Relaxed structures from a DFT study of interstitial O near the interface of HfO2/SiO2 on Si(110)

They can include metastable forms and reference structures, such as a clean host or a free molecule. Learned potentials proposed many of the starting structures, and made any amorphous part.

A periodic cell (H4Hf34O131Si122, charge -2), relaxed in r2SCAN:
291
Lattice="10.8885 0 0 0 11.549 0 -0.6497 0.8591 35.8661" pbc="T T T"
Si 2.406 5.87 0.147
Si 8.021 6.017 0.238
Si 6.712 7.994 0.239
Si 2.545 9.883 0.231
Si 6.757 3.978 0.304
Si 1.184 7.927 0.296
Si 7.91 10.052 0.329
Si 2.589 2.151 0.442
Si 1.232 0.245 0.548
Si 6.501 0.392 0.499
Si 8.104 2.069 0.491
Si 1.11 3.958 0.509
Si 3.926 5.987 2.054
Si 5.353 4.092 2.226
Si 9.336 6.001 2.235
Si 5.304 7.934 2.161
Si 3.883 9.826 2.201
Si 3.928 2.204 2.349
Si 10.728 7.936 2.258
Si 9.335 9.875 2.253
Si 5.178 0.231 2.366
Si 10.77 0.195 2.446
Si 9.438 2.123 2.388
Si 10.7 4.079 2.418
Si 2.598 6.016 4.093
Si 6.615 7.923 4.14
Si 6.639 0.215 4.202
Si 7.986 2.147 4.225
Si 2.546 2.186 4.25
Si 6.657 4.098 4.178
Si 8.005 6.023 4.171
Si 1.191 7.919 4.188
Si 2.569 9.823 4.181
Si 7.993 9.838 4.191
Si 1.244 0.214 4.315
Si 1.209 4.119 4.285
Si 5.288 0.23 6.111
Si 3.934 2.167 6.141
Si 5.295 4.091 6.092
Si 3.925 6.013 6.072
Si 9.353 6.023 6.103
Si 5.293 7.93 6.089
Si 10.732 7.93 6.124
Si 3.936 9.847 6.109
Si 9.355 9.847 6.128
Si 10.717 0.228 6.185
Si 9.36 2.164 6.152
Si 10.716 4.103 6.194
Si 6.646 0.241 8.02
Si 6.645 4.088 8.014
Si 2.56 6.01 8.024
Si 8.001 6.019 8.018
Si 1.217 7.944 8.034
Si 6.625 7.932 8.03
Si 2.571 9.863 8.04
Si 1.206 0.23 8.086
Si 2.551 2.167 8.052
Si 8.016 2.168 8.091
Si 1.198 4.093 8.118
Si 8.008 9.853 8.072
Si 5.242 0.246 9.893
Si 5.258 4.092 9.904
Si 9.427 6.036 9.886
Si 5.218 7.927 9.926
Si -0.141 0.25 10.01
Si 3.88 2.187 9.983
Si 9.414 2.171 10.016
Si 3.875 5.981 9.988
Si -0.1 7.94 9.979
Si 3.887 9.869 10.002
Si 9.403 9.858 9.997
Si -0.14 4.109 10.075
Si 6.677 0.285 11.712
Si 6.75 4.065 11.684
Si 8.008 6.018 11.704
Si 6.642 7.915 11.768
Si 1.198 0.303 11.94
Si 8.067 2.142 11.924
Si 2.499 2.275 11.925
Si 1.283 7.888 11.905
Si 7.975 9.862 11.876
Si 2.611 5.931 12.021
Si 2.52 9.889 11.96
Si 1.031 4.098 12.158
Si 5.195 0.375 13.468
Si 4.07 2.388 13.64
Si 9.216 6.047 13.688
Si -0.179 7.837 13.72
Si 5.304 7.959 13.688
Si 4.08 9.929 13.726
Si 5.854 3.953 13.834
Si 4.248 5.829 13.798
Si 9.356 9.747 13.797
Si 0.186 11.374 14.019
Si 10.298 4.019 14.123
Si 8.183 2.684 14.293
H 6.058 0.505 14.633
H 8.241 6.29 14.794
O 1.371 10.535 14.793
O 6.256 8.276 14.993
O 3.392 2.744 15.137
O 0.594 7.702 15.186
O 8.594 9.378 15.217
O 3.503 5.433 15.259
O 0.032 0.824 15.364
O 4.037 9.995 15.374
O 8.026 1.492 15.455
O 5.679 4.003 15.543
O 0.223 4.301 15.575
Si 4.083 4.032 15.906
Si 7.147 9.237 15.922
O 6.68 10.772 16.164
Si 0.836 11.3 16.386
Si 0.845 8.505 16.553
Si 7.428 0.577 16.662
O 0.038 9.891 16.757
Si 3.318 10.044 16.789
O 2.413 8.696 16.896
O 2.401 11.364 16.936
Si -0.098 4.395 17.14
O 9.408 5.225 17.389
O 7.133 8.498 17.354
O 3.872 3.931 17.489
O 6.363 1.404 17.593
O 8.596 11.646 17.664
O 10.561 2.924 17.76
O 0.263 7.657 17.795
O 0.268 11.944 17.907
O 4.378 9.996 18.031
O 1.051 5.08 18.063
Si 0.464 1.827 18.603
Si 8.666 5.752 18.696
O 7.079 5.923 18.669
Si 6.524 1.822 19.147
O 1.968 2.222 19.087
O 9.039 7.339 19.087
Hf 6.918 8.013 19.193
O 7.271 3.228 19.304
Si -0.304 7.905 19.259
Hf 3.656 3.694 19.396
Hf 9.375 11.191 19.371
O 4.781 7.94 19.636
Si 4.241 9.527 19.573
Si 1.224 5.422 19.653
O 5.027 2.056 19.846
O 7.894 9.674 19.81
O 2.806 5.537 19.897
O 10.524 9.377 19.944
O 7.379 0.713 19.998
O -0.243 1.373 20.038
O 9.021 5.005 20.101
O 0.51 6.809 20.144
O 2.788 9.835 20.179
O 0.586 4.21 20.525
O 5.037 4.821 20.483
O 5.371 10.171 20.539
Hf 7.008 4.594 20.71
O 6.708 6.757 21.016
Hf 1.635 1.543 21.166
O 3.045 2.987 21.225
Hf 4.492 6.666 21.372
Hf 7.019 10.807 21.464
O 9.132 11.253 21.471
Hf 10.103 4.674 21.931
O 3.206 12.049 21.887
Hf 4.641 2.075 22.008
O 3.092 7.972 22.023
O 0.769 11.227 22.024
O 6.414 3.083 22.058
O 9.547 7.435 22.089
Hf 9.998 9.419 22.18
Hf 2.495 10.02 22.154
O 8.078 5.043 22.542
O 7.795 9.22 22.537
O 5.724 11.959 22.604
O 9.465 2.898 22.724
O 3.423 5.589 22.794
Hf 7.732 7.153 22.803
O 1.02 2.211 22.912
O 0.948 8.785 22.944
O 0.542 5.553 22.993
O 5.6 7.405 23.101
Hf 10.151 0.871 23.196
Hf 1.8 6.992 23.434
Hf 7.607 2.924 23.728
O 3.775 2.892 23.769
O 3.819 10.012 23.76
O 8.255 0.973 23.871
O 9.781 10.473 23.859
O 5.99 4.702 24.443
Hf 4.019 4.823 24.513
Hf 5.025 11.647 24.549
Hf 4.889 8.48 24.614
O 6.318 10.096 24.659
O 6.064 1.878 24.762
Hf 1.938 2.275 24.765
O 8.334 6.794 24.764
O 3.321 7.141 24.849
O 0.213 1.087 25.009
O 3.18 0.74 25.267
O 2.082 4.271 25.279
O 0.674 6.807 25.37
Hf 8.313 10.537 25.382
O 7.97 3.527 25.639
Hf 7.164 5.459 25.993
O 5.868 7.084 26.008
O 9.813 9.276 26.024
Hf 9.805 7.383 26.12
O 8.865 12.03 26.484
O 3.894 5.42 26.646
O 4.523 9.245 26.615
O 5.341 11.81 26.632
Hf 6.459 2.347 26.708
Hf 1.751 5.671 26.786
O 1.617 2.023 26.887
Hf -0.099 12.045 27.028
O 7.423 9.765 27.053
O 4.407 2.556 27.166
O 8.594 6.147 27.321
Hf 3.289 0.771 27.394
O 6.231 4.289 27.374
O 1.752 10.827 27.376
Hf 4.463 7.342 27.458
O 0.148 4.655 27.56
O 2.449 7.546 27.612
Hf 5.788 10.187 27.899
O -0.124 7.415 27.992
Hf 1.125 9.04 28.249
Hf 4.406 4.177 28.388
O -0.422 1.742 28.468
O 6.814 1.733 28.527
O 2.463 4.54 28.462
O -0.502 10.443 28.471
Hf 1.047 3.026 28.689
O 5.392 8.494 28.941
Hf 9.783 5.674 28.954
O 4.898 6.055 29.026
O 4.338 11.429 29.004
O 2.641 1.809 29.259
O 8.012 11.321 29.578
O 8.261 4.631 29.719
Si 9.461 10.629 29.793
Si 7.309 1.19 29.947
O 0.201 4.333 30.119
O 1.728 8.981 30.07
O 4.689 3.29 30.285
O 9.083 9.165 30.263
Hf 4.116 1.132 30.572
O 8.361 2.195 30.626
O 9.758 6.756 30.625
Hf 5.355 7.205 30.63
O 6.046 0.925 30.914
O -0.536 11.445 30.862
Si 8.177 3.749 31.061
O 7.22 7.471 31.085
Si 8.773 7.891 31.182
O 3.988 8.395 31.359
Si 2.393 8.479 31.475
O 0.414 2.292 31.604
Si 0.054 3.883 31.685
Si 5.186 4.035 31.687
O 4.809 5.58 31.7
O 6.786 3.9 31.862
O 1.798 7.021 31.863
Si -0.247 0.878 32.096
O 9.395 4.086 32.102
O 3.281 11.753 32.089
O 1.107 4.642 32.648
O 9.034 8.377 32.706
O 1.993 9.484 32.667
O 4.417 3.078 32.776
O 9.271 1.118 32.912
Si 1.289 6.189 33.144
Si 2.269 11.013 33.113
O 0.84 11.758 33.069
O -0.18 6.63 33.622
Si 9.594 7.704 34.043
Si 4.357 3.055 34.409
O 2.276 6.419 34.431
Si 8.964 1.169 34.489
O 2.745 10.962 34.672
O 8.415 6.921 34.825
O 8.139 2.51 34.888
O 2.815 3.07 34.893
O 5.125 4.41 34.89
H 5.163 8.837 34.91
O 8.189 11.344 34.885
O 5.046 1.69 34.962
O -0.616 8.851 34.96
O -0.502 1.284 35.208
H -0.484 4.644 35.234

A periodic cell (H4Hf34O131Si122, charge -2), relaxed in r2SCAN:
291
Lattice="10.8885 0 0 0 11.549 0 -0.6497 0.8591 35.8661" pbc="T T T"
Si 2.438 5.908 0.185
Si 6.795 4.025 0.339
Si 8.05 6.062 0.282
Si 1.217 7.965 0.324
Si 6.754 8.047 0.268
Si 2.575 9.922 0.264
Si 7.957 10.101 0.357
Si 6.549 0.441 0.538
Si 8.146 2.119 0.52
Si 2.627 2.199 0.488
Si 1.271 0.297 0.563
Si 1.142 4.003 0.558
Si 3.968 6.029 2.088
Si 5.345 7.972 2.185
Si 3.93 9.868 2.226
Si 5.397 4.133 2.263
Si 9.366 6.041 2.277
Si 10.758 7.973 2.283
Si 9.368 9.916 2.285
Si 10.801 0.235 2.447
Si 5.225 0.274 2.406
Si 3.976 2.249 2.389
Si 9.469 2.163 2.429
Si 10.728 4.119 2.462
Si 2.621 6.036 4.113
Si 6.688 4.125 4.227
Si 8.032 6.046 4.209
Si 1.225 7.945 4.208
Si 6.647 7.945 4.168
Si 2.595 9.849 4.188
Si 8.021 9.858 4.216
Si 1.281 0.246 4.304
Si 6.668 0.238 4.257
Si 2.572 2.211 4.267
Si 8.008 2.169 4.264
Si 1.238 4.143 4.326
Si 5.298 4.088 6.123
Si 3.928 6.009 6.102
Si 9.381 6.018 6.137
Si 5.291 7.917 6.086
Si 10.754 7.921 6.138
Si 3.945 9.844 6.127
Si 9.38 9.851 6.149
Si 5.285 0.225 6.157
Si 10.737 0.224 6.151
Si 3.943 2.171 6.169
Si 9.382 2.165 6.19
Si 10.735 4.091 6.223
Si 1.221 0.201 8.035
Si 7.988 5.981 8.021
Si 6.634 7.902 8.006
Si 7.977 9.819 8.048
Si 6.629 0.214 8.081
Si 2.559 2.132 8.076
Si 8.003 2.125 8.114
Si 6.643 4.056 8.055
Si 2.569 5.956 8.062
Si 1.224 7.901 8.062
Si 2.574 9.82 8.051
Si 1.196 4.052 8.161
Si 9.384 5.97 9.906
Si 5.252 7.848 9.9
Si 10.677 11.702 9.872
Si 3.857 2.134 10.038
Si 9.37 2.089 10.049
Si 5.281 4.011 9.98
Si 3.904 5.921 10.023
Si -0.167 7.885 9.956
Si 3.926 9.782 9.994
Si 9.332 9.792 9.972
Si 5.234 11.737 9.975
Si 10.689 4.041 10.081
Si 1.184 11.662 11.701
Si 6.797 4 11.796
Si 8.046 5.969 11.792
Si 6.657 7.841 11.755
Si 2.319 2.156 11.867
Si 1.227 7.817 11.851
Si 2.54 9.757 11.908
Si 7.983 9.784 11.915
Si 6.612 11.729 11.87
Si 8.029 2.029 11.988
Si 2.52 5.886 11.961
Si 0.953 4.058 12.158
Si 5.325 4.057 13.526
Si 5.08 0.37 13.615
Si 3.789 2.296 13.615
Si 5.351 7.956 13.661
Si 4.049 9.854 13.736
Si 0.103 11.386 13.697
Si 4.025 5.966 13.794
Si 9.217 6.054 13.808
Si -0.091 7.756 13.751
Si 9.45 9.605 13.782
Si 8.963 2.122 14.203
Si 10.332 4.075 14.151
O 10.229 1.116 14.333
O 1.441 11.353 14.704
H 5.755 0.598 14.895
H 8.237 6.295 14.906
O 6.343 8.303 14.944
O 3.254 2.726 15.167
O 5.599 3.922 15.211
O 0.789 7.877 15.187
O 3.459 5.435 15.303
O 8.747 9.338 15.275
O 7.977 1.59 15.438
O 3.846 9.626 15.386
O 0.226 4.251 15.645
Si 4.072 3.996 15.841
Si 7.265 9.198 15.904
O 6.815 10.745 16.151
Si 1.298 11.41 16.302
Si 7.497 0.595 16.632
Si 0.883 8.585 16.618
O 0.366 10.13 16.674
O 0.635 1.172 16.907
Si 3.454 9.799 16.911
O 2.72 11.239 17.051
Si -0.151 4.464 17.18
O 2.398 8.588 17.212
O 7.203 8.434 17.327
O 4.031 3.904 17.448
O 9.372 5.332 17.372
O 6.387 1.35 17.573
O 8.723 11.732 17.635
O -0.063 7.876 17.699
O 10.416 3.106 18.003
O 1.033 5.201 18.019
O 4.563 9.788 18.105
Si 0.509 1.882 18.329
Si 8.611 5.713 18.714
O 7.019 5.843 18.656
O 1.938 2.301 19.003
Si 6.462 1.771 19.131
Hf 6.833 7.914 19.143
O 8.944 7.288 19.185
Si 10.454 7.942 19.245
O 7.261 3.139 19.342
Hf 3.628 3.694 19.344
Hf 9.109 11.117 19.446
O -0.074 0.939 19.559
Si 1.221 5.494 19.617
O 4.754 7.839 19.693
Si 4.213 9.416 19.66
O 4.967 2.03 19.797
O 7.692 9.61 19.841
O 2.806 5.544 19.861
O 10.357 9.399 19.95
O 7.241 0.598 19.986
O 0.54 6.921 20.034
O 8.974 4.946 20.1
O 2.718 9.754 20.118
O 0.556 4.307 20.494
O 4.999 4.754 20.524
Hf 6.975 4.526 20.733
O 5.208 10.073 20.753
Hf 1.595 1.455 21.044
O 6.692 6.688 21.023
O 2.966 2.945 21.155
Hf 4.486 6.609 21.429
O 9.035 11.274 21.498
Hf 6.898 10.744 21.576
O 3.157 12.01 21.764
Hf 10.082 4.646 21.928
Hf 4.564 2.089 21.985
O 3.083 7.946 22.031
O 0.709 11.179 21.975
O 6.374 3.038 22.07
O 9.537 7.419 22.089
Hf 2.477 9.981 22.122
Hf 9.98 9.413 22.201
O 8.06 4.997 22.549
O 7.786 9.191 22.567
O 5.648 11.984 22.613
O 9.439 2.851 22.675
O 1.005 2.132 22.824
O 3.378 5.56 22.814
Hf 7.723 7.11 22.803
O 0.931 8.766 22.929
O 0.509 5.53 23
O 5.596 7.389 23.111
Hf 10.136 0.854 23.213
Hf 1.77 6.968 23.451
O 3.734 2.885 23.74
Hf 7.577 2.899 23.74
O 3.769 10.017 23.75
O 8.23 0.958 23.889
O 9.774 10.468 23.869
O 5.962 4.683 24.45
Hf 3.995 4.816 24.543
Hf 4.861 8.489 24.614
O 6.28 10.117 24.617
Hf 4.961 11.67 24.564
Hf 1.89 2.284 24.738
O 6.041 1.87 24.778
O 8.326 6.737 24.752
O 3.311 7.128 24.842
O 0.176 1.122 25.004
O 3.119 0.763 25.256
O 2.055 4.27 25.277
O 0.667 6.809 25.362
Hf 8.271 10.55 25.391
O 7.947 3.519 25.64
Hf 7.142 5.452 26.007
O 5.854 7.086 25.999
O 9.714 9.235 26.002
Hf 9.785 7.353 26.12
O 8.863 12.034 26.483
O 3.876 5.417 26.649
O 4.499 9.244 26.595
O 5.266 11.816 26.629
Hf 6.428 2.35 26.726
Hf 1.733 5.676 26.803
O 1.581 2.046 26.885
Hf -0.117 12.071 27.048
O 7.362 9.831 27.053
O 4.385 2.578 27.167
O 8.568 6.148 27.327
Hf 3.247 0.8 27.407
O 6.218 4.284 27.396
O 1.734 10.841 27.375
Hf 4.448 7.342 27.457
O 0.13 4.67 27.566
O 2.434 7.55 27.609
Hf 5.725 10.208 27.913
O -0.137 7.425 27.983
Hf 1.112 9.049 28.266
Hf 4.388 4.183 28.421
O 6.798 1.681 28.515
O -0.447 1.764 28.481
O 2.447 4.554 28.473
O -0.512 10.462 28.465
Hf 1.023 3.046 28.716
O 5.362 8.502 28.928
Hf 9.764 5.689 28.981
O 4.89 6.064 29.024
O 4.297 11.447 29.008
O 2.629 1.839 29.255
O 8.015 11.312 29.613
O 8.248 4.635 29.723
Si 9.477 10.647 29.814
Si 7.301 1.179 29.954
O 0.193 4.373 30.124
O 1.726 8.986 30.074
O 4.68 3.305 30.309
O 9.151 9.173 30.284
Hf 4.105 1.153 30.592
O 8.342 2.204 30.614
O 9.736 6.763 30.641
Hf 5.353 7.221 30.639
O 6.031 0.922 30.911
O -0.518 11.487 30.856
Si 8.173 3.752 31.07
O 7.217 7.533 31.064
Si 8.777 7.919 31.211
O 3.99 8.417 31.348
Si 2.395 8.493 31.49
O 0.427 2.324 31.571
Si 0.06 3.913 31.697
Si 5.187 4.051 31.719
O 4.82 5.599 31.7
O 6.787 3.911 31.871
O 1.811 7.035 31.875
Si -0.232 0.914 32.102
O 9.396 4.093 32.099
O 3.293 11.765 32.094
O 1.114 4.667 32.652
O 9.025 8.395 32.732
O 2 9.51 32.667
O 4.428 3.106 32.811
O 9.296 1.169 32.92
Si 2.281 11.034 33.134
O 0.863 11.791 33.055
Si 1.298 6.214 33.171
O -0.181 6.654 33.609
Si 9.614 7.735 34.075
O 2.283 6.452 34.447
Si 9.015 1.224 34.514
Si 4.386 3.099 34.458
O 2.76 10.989 34.681
O 8.197 2.567 34.913
O 2.843 3.13 34.927
O 5.166 4.456 34.91
O 8.447 6.956 34.864
H 5.205 8.888 34.937
O 8.248 11.399 34.914
O 5.074 1.733 35.001
O -0.566 8.884 34.961
O -0.428 1.342 35.184
H -0.445 4.692 35.275

A periodic cell (H4Hf34O131Si122, charge +1, net moment 1 μB), relaxed in r2SCAN:
291
Lattice="10.8885 0 0 0 11.549 0 -0.6497 0.8591 35.8661" pbc="T T T"
Si 2.389 5.849 0.144
Si 8.011 6 0.247
Si 6.695 7.975 0.238
Si 2.536 9.867 0.226
Si 6.746 3.963 0.326
Si 1.168 7.913 0.297
Si 7.891 10.035 0.323
Si 2.572 2.137 0.448
Si 1.216 0.228 0.543
Si 6.482 0.379 0.509
Si 8.091 2.049 0.501
Si 1.087 3.942 0.516
Si 3.91 5.966 2.062
Si 5.293 7.908 2.162
Si 3.872 9.807 2.205
Si 5.346 4.071 2.257
Si 9.322 5.984 2.252
Si 10.717 7.914 2.267
Si 9.316 9.855 2.256
Si 5.168 0.208 2.389
Si 10.755 0.17 2.438
Si 9.422 2.102 2.407
Si 3.918 2.188 2.359
Si 10.686 4.055 2.431
Si 2.585 5.988 4.1
Si 6.601 7.901 4.143
Si 6.623 0.195 4.234
Si 6.646 4.079 4.215
Si 7.998 5.998 4.192
Si 1.177 7.898 4.196
Si 2.558 9.796 4.181
Si 7.981 9.812 4.198
Si 1.234 0.194 4.295
Si 7.975 2.122 4.251
Si 2.537 2.159 4.255
Si 1.197 4.096 4.294
Si 5.271 0.206 6.147
Si 5.28 4.066 6.13
Si 3.9 5.988 6.087
Si 9.351 5.996 6.122
Si 5.271 7.895 6.084
Si 10.728 7.902 6.136
Si 3.919 9.828 6.116
Si 9.343 9.824 6.135
Si 10.712 0.199 6.154
Si 3.917 2.149 6.157
Si 9.354 2.141 6.178
Si 10.717 4.071 6.209
Si 1.201 0.215 8.037
Si 7.991 5.984 8.033
Si 1.211 7.922 8.05
Si 6.611 7.895 8.009
Si 6.621 0.223 8.073
Si 2.558 2.143 8.079
Si 8.004 2.135 8.12
Si 1.187 4.069 8.144
Si 6.63 4.062 8.06
Si 2.562 5.977 8.061
Si 2.57 9.835 8.054
Si 7.968 9.819 8.062
Si 9.399 6.021 9.911
Si 5.253 7.882 9.926
Si 10.693 11.737 9.898
Si 3.869 2.167 10.04
Si 5.29 4.052 9.998
Si 3.889 5.951 10.03
Si -0.143 7.931 9.967
Si 3.932 9.825 9.994
Si 9.337 9.836 9.983
Si 5.254 11.771 9.986
Si 9.382 2.143 10.062
Si -0.175 4.084 10.088
Si 1.212 11.695 11.718
Si 6.821 4.077 11.801
Si 8.081 6.04 11.809
Si 6.682 7.913 11.766
Si 2.337 2.194 11.87
Si 1.243 7.885 11.868
Si 2.59 9.806 11.932
Si 8.021 9.85 11.947
Si 6.631 11.794 11.881
Si 8.043 2.095 12.012
Si 2.526 5.938 12.001
Si 0.965 4.102 12.171
Si 5.349 4.121 13.536
Si 5.112 0.445 13.635
Si 3.805 2.37 13.616
Si 5.396 8.02 13.689
Si 0.149 11.465 13.733
Si 4.041 6.04 13.824
Si 9.246 6.148 13.827
Si -0.055 7.845 13.785
Si 9.479 9.695 13.836
Si 4.085 9.926 13.786
Si 8.999 2.189 14.228
Si 10.349 4.165 14.202
O 10.327 1.266 14.258
O 1.49 11.418 14.709
H 5.781 0.738 14.903
H 8.25 6.388 14.907
O 6.41 8.359 14.928
O 3.274 2.805 15.143
O 5.616 3.99 15.199
O 0.844 7.921 15.186
O 3.486 5.497 15.305
O 8.785 9.378 15.301
O 8.035 1.622 15.428
O 3.901 9.664 15.408
O 0.256 4.319 15.655
Si 4.094 4.055 15.871
Si 7.296 9.254 15.944
O 6.842 10.811 16.09
Si 1.344 11.452 16.323
Si 0.927 8.618 16.642
O 0.414 10.162 16.643
Si 7.539 0.633 16.652
O 0.662 1.21 16.899
Si 3.501 9.838 16.95
O 2.771 11.281 17.048
Si -0.134 4.507 17.209
O 2.447 8.621 17.209
O 7.211 8.493 17.342
O 9.383 5.364 17.358
O 4.052 3.942 17.451
O 6.424 1.394 17.562
O 8.763 11.741 17.616
O -0.032 7.911 17.697
O 10.429 3.128 17.979
O 1.053 5.243 18.023
O 4.607 9.831 18.127
Si 0.527 1.912 18.337
O 7.031 5.889 18.629
Si 8.619 5.746 18.711
O 1.955 2.331 18.996
Si 6.483 1.802 19.139
O 8.967 7.32 19.168
Hf 6.846 7.939 19.185
O 7.281 3.17 19.333
Si 10.474 7.971 19.252
Hf 3.647 3.723 19.376
O -0.06 0.96 19.548
Hf 9.122 11.133 19.464
Si 1.238 5.522 19.633
O 4.771 7.863 19.692
Si 4.247 9.443 19.69
O 4.984 2.055 19.789
O 2.823 5.568 19.864
O 10.383 9.432 19.939
O 7.72 9.633 19.852
O 7.255 0.616 19.977
O 0.566 6.955 20.033
O 8.987 4.973 20.087
O 2.749 9.79 20.12
O 0.564 4.328 20.483
O 5.02 4.781 20.526
Hf 6.994 4.546 20.741
O 5.252 10.083 20.776
O 6.722 6.72 21.012
Hf 1.61 1.464 21.055
O 2.984 2.964 21.153
Hf 4.501 6.635 21.45
O 9.057 11.299 21.495
Hf 6.927 10.778 21.613
O 3.174 12.03 21.771
Hf 10.093 4.657 21.933
Hf 4.581 2.106 21.997
O 3.097 7.965 22.028
O 0.724 11.196 21.972
O 6.392 3.051 22.061
O 9.558 7.444 22.083
Hf 2.494 9.997 22.138
Hf 10.007 9.434 22.211
O 8.075 5.023 22.54
O 7.809 9.214 22.577
O 5.649 12.005 22.624
O 9.448 2.869 22.686
O 1.016 2.15 22.818
O 3.393 5.572 22.812
Hf 7.748 7.131 22.809
O 0.951 8.783 22.937
O 0.524 5.542 22.994
O 5.617 7.396 23.109
Hf 10.144 0.873 23.221
Hf 1.78 6.979 23.458
O 3.75 2.889 23.736
Hf 7.581 2.903 23.748
O 3.783 10.023 23.757
O 8.225 0.958 23.859
O 9.792 10.485 23.873
O 5.975 4.68 24.444
Hf 4.009 4.828 24.546
Hf 4.877 8.491 24.622
O 6.292 10.121 24.614
Hf 4.973 11.672 24.578
Hf 1.9 2.292 24.74
O 6.052 1.872 24.788
O 8.337 6.746 24.753
O 3.327 7.128 24.841
O 0.18 1.141 25.004
O 3.127 0.765 25.253
O 2.068 4.274 25.275
O 0.677 6.813 25.36
Hf 8.281 10.538 25.395
O 7.96 3.518 25.643
Hf 7.151 5.449 26.006
O 5.861 7.081 25.997
O 9.738 9.239 26.004
Hf 9.795 7.355 26.122
O 8.86 12.035 26.474
O 3.882 5.416 26.65
O 4.515 9.24 26.598
O 5.276 11.807 26.637
Hf 6.446 2.345 26.734
Hf 1.738 5.679 26.805
O 1.589 2.041 26.879
Hf -0.116 12.062 27.043
O 7.375 9.812 27.053
O 4.394 2.566 27.169
O 8.574 6.146 27.329
Hf 3.251 0.791 27.402
O 6.225 4.28 27.393
O 1.733 10.836 27.372
Hf 4.457 7.339 27.459
O 0.131 4.662 27.562
O 2.444 7.551 27.608
Hf 5.742 10.201 27.917
O -0.124 7.409 27.985
Hf 1.116 9.043 28.257
Hf 4.388 4.177 28.407
O -0.437 1.745 28.485
O 6.795 1.668 28.528
O 2.449 4.555 28.473
O -0.516 10.448 28.462
Hf 1.029 3.039 28.688
O 5.361 8.499 28.939
Hf 9.764 5.67 28.969
O 4.893 6.055 29.027
O 4.294 11.432 29.009
O 2.63 1.831 29.253
O 8.01 11.295 29.627
O 8.246 4.623 29.728
Si 9.472 10.625 29.806
Si 7.295 1.164 29.965
O 0.185 4.329 30.127
O 1.722 8.98 30.076
O 4.678 3.289 30.301
O 9.146 9.153 30.284
Hf 4.097 1.134 30.576
O 8.338 2.187 30.631
O 9.748 6.736 30.646
Hf 5.347 7.21 30.631
O 6.022 0.912 30.924
O -0.513 11.449 30.862
Si 8.163 3.739 31.069
O 7.214 7.497 31.063
Si 8.771 7.887 31.187
O 3.982 8.395 31.371
Si 2.387 8.481 31.48
O 0.413 2.291 31.626
Si 0.042 3.879 31.693
Si 5.181 4.04 31.697
O 4.807 5.585 31.709
O 6.778 3.894 31.882
O 1.789 7.025 31.878
Si -0.246 0.875 32.103
O 9.383 4.073 32.113
O 3.264 11.767 32.105
O 1.094 4.64 32.659
O 9.008 8.353 32.725
O 1.984 9.484 32.676
O 4.41 3.091 32.798
O 9.261 1.106 32.913
Si 1.284 6.184 33.147
Si 2.256 11.014 33.115
O 0.825 11.756 33.1
O -0.174 6.628 33.663
Si 9.58 7.688 34.054
Si 4.338 3.054 34.42
O 2.273 6.399 34.446
Si 8.948 1.157 34.482
O 2.738 10.952 34.683
O 8.124 2.496 34.905
O 2.795 3.067 34.91
O 5.097 4.404 34.937
O 8.414 6.895 34.855
H 5.136 8.807 34.919
O 8.17 11.335 34.893
O 5.017 1.688 34.993
O 10.24 8.841 34.988
O -0.527 1.272 35.223
H -0.52 4.615 35.256
